Computed values

formula & space group & system & method & remark & extrinsic diffusion activation energy (fixed vacancy concentration) [eV] \\
\hline
Ni2Al3 & P-3m1 & Sc migration by the vacancy mechanism, on Al's site, paired with a vacancy of Al & PBEsol on r²SCAN geometries & the same calculation in r2SCAN missed its lab check; an upper bound & 0.49 \\
orthorhombic TiSi & Pnma & vacancy-assisted La migration, on Si's site, paired with a vacancy of Si, axes b < c < a & optB86b-vdW on r²SCAN geometries & the same calculation in r2SCAN missed its lab check & 0.80 \\